DFT results

Y5NiPb3 (space group P63/mcm, no. 193), neutral Pb antisite on the Y site (8-fold site), supercell size: 36 atoms, reference: pure elements | r2SCAN+rVV10 | defect formation energy: 1.4 eV
Hf2ZrTaS8 (space group P2/m, no. 10), neutral S vacancy (site 4 of 4), supercell size: 24 atoms, reference: pure elements | r2SCAN+D3(BJ) | defect formation energy: 3.5 eV
(110)-oriented IrRhIn2 surface (space group Fm-3m, no. 225), d_slab = 6.8 Å | r2SCAN+SOC (remark: doubtful) | N(E) within ~0.2 eV of EF: 0.566 states/eV per atom
(11-20)-oriented wurtzite CdO surface, d_slab = 9.1 Å | PBEsol | ionization potential (IP): 5.9 eV